Computed values

| formula | case | functional | remark | result |
|---|---|---|---|---|
| model 4 of the polar SiO$_{2}$/4H-SiC interfaces | C atom (bonded to 4 Si at 1.88 to 1.90 Å; 6.4 Å into the 4H-SiC from the interface at the Si face (0001) of 4H-SiC) in a stack | HSE06 hybrid DFT | one small model of the interface | C IAO charge (ground state) -1.06 e |
| a-SiO$_{2}$ (4.1 OH/nm²) | tetrakis(dimethylamido)hafnium adsorbed on a full inhibitor layer of butanoic acid (bound by nPrCOOH + OH* → C4H7O2* + H2O; 3.4 per nm²), less one molecule per cell,, in-plane cell area 1.45 nm², pressure of the gas 10 Pa | transition-state theory on optB88-vdW//r2SCAN+rVV10 | not checked against measurements; one patch of a glass that a learned potential made; the slab has a lower form; with estimated vibrations | log10 θ$_{eq}$ of the intact molecule at 250 °C, neglecting reactions -7.0 |